We ran DFT (r2SCAN) on Ru2TaIn [Fm-3m] and found that its crystallographic density Dx is 13.04 g/cc, its formation energy ΔEcp relative to the most competing phases is -83 meV per atom and its E_coh per atom is 6.17 eV/atom.